Calculated properties

| crystal | symmetry | system | functional | remark | result |
|---|---|---|---|---|---|
| BaCdPb | P63/mmc, hexagonal | - | r2SCAN meta-GGA | - | lowest ω_opt(Γ) (< 0 if imaginary) -27.70 1/cm |
| Nb2MoO8 | P1, triclinic | (001) biaxial strain, ε = +1.6% | DFT-LDA | - | calculated band-gap energy 1.6 eV |
| YLuCu2Te4 | P2/m, monoclinic | - | PET-OMat-S (machine-learned potential) | - | average volume per atom 28 Å^3/atom |
| Sr5CaAg4Li2 | C2/m, monoclinic | - | DFT (PBEsol) | - | density of states within about 0.4 eV of the Fermi energy 0.769 states/eV per atom; isotropic shear modulus μ (Hill approximation) 12.17 GPa; E_VRH 31.57 GPa; VRH Poisson's ratio 0.296; polycrystalline longitudinal sound velocity 3.106 km s⁻¹; aggregate shear-wave velocity V_S 1.671 km s⁻¹ |
| GeNb3C3Sn | Pmm2 | +1% biaxial strain in the (001) plane | r²SCAN-L | - | calculated band-gap energy 0.0 eV |
| Rb2AuF | R-3m | - | GAM | - | Debye temperature from elastic constants 127.7 K |
| half-Heusler lithium zinc arsenide | - | at 6 gigapascals | DFT-LDA | - | average volume per atom 15 Å^3/atom |
| Ge4C | R3m | +2% biaxial strain in the (0001) plane | DFT (PBEsol) | - | density of states within about 0.2 eV of the Fermi energy 0.125 states/eV per atom; energy difference ΔE with respect to the unstrained lattice 7.959 meV atom⁻¹; average in-plane stress (tensile positive) 3.384 GPa |
| Cd4SnGeO8 | C2/m | - | HSE06 hybrid DFT | - | d_min(Ge–first shell) 1.857 Å; first-shell Ge bond distance (max.) 2.003 Å |
| SrIrZn2 | R3m, rhombohedral | (0001) biaxial strain, ε = -1.5% | r2SCAN meta-GGA | - | lowest ω_opt(Γ) (< 0 if imaginary) 69.00 1/cm |
| Sr2ZnO3 | Pnma | +2% biaxial strain in the (100) plane, other dimensions held | MACE-MPA-0 (machine-learned potential) | - | energy difference ΔE with respect to the unstrained lattice 6.225 meV atom⁻¹; average in-plane stress (tensile positive) 3.071 GPa |
| Ru2Cu | R32, rhombohedral | with the lattice vectors of Ru2Pt | DFT (PBEsol) | doubtful | room-temperature resistivity 141 μΩ-cm |
| Mg2Zn3SeTe4 | R3m, rhombohedral | - | PET-OMAD-S+D3(BJ) (machine-learned potential) | without LO-TO splitting | highest Γ-point phonon frequency 320 1/cm |
| W3Ta4Mo5 | Imm2, orthorhombic | - | r²SCAN+SOC | - | average volume per atom 16 Å^3/atom |
| SrGa2O4 | P21 | - | r²SCAN+D4 | doubtful: it includes the strain energy of another functional's geometry | formation energy per atom -2.5 eV/atom |
| HfZr2 | P6/mmm, hexagonal | (0001) biaxial strain, ε = -1.5% | r²SCAN+SOC | - | density of states within about 0.2 eV of the Fermi energy 0.671 states/eV per atom; mean Fermi velocity ⟨v_F⟩ 4.046 10⁵ m/s; energy difference ΔE with respect to the unstrained lattice 7.871 meV atom⁻¹; average in-plane stress (tensile positive) -3.787 GPa |